Simulation summary

the activated complex in the gas-phase protolytic reaction ZrCl4 + HN(CH3)2 → Zr(N(CH3)2)Cl3 + HCl (S = 0 pathway) was studied in ωB97X-D3(BJ), where its H-Cl distance (forming bond) equals 1.31 Å and its H-Cl Mayer bond order (forming bond) equals 0.86. the entrance-channel complex of the gas-phase Ta(CH3O)3Cl2 + CH3OH → Ta(CH3O)4Cl + HCl protolysis (spin multiplicity 1) was studied in ωB97X-D3(BJ), where its H-Cl distance (bond that the reaction forms) equals 2.44 Å and its H-Cl Mayer bond order (bond that the reaction forms) equals 0.04. Within ωB97X-D3(BJ), the transition state of the gas-phase protolysis TiCpCl3 + N2H4 → Ti(NH2NH)CpCl2 + HCl (S = 0 pathway, step 1 of 2) is found to have a H-Cl distance (bond that the reaction forms) of 1.99 Å and a H-Cl Mayer bond order (bond that the reaction forms) of 0.26. Within ωB97X-D3(BJ), the transition state of the gas-phase protolysis Mo((CH3)3CN)2Cl2 + CH3OH → Mo((CH3)3CN)2(CH3O)Cl + HCl (singlet path) is found to have a H-Cl distance (forming bond) of 1.45 Å and a H-Cl Mayer bond order (forming bond) of 0.66.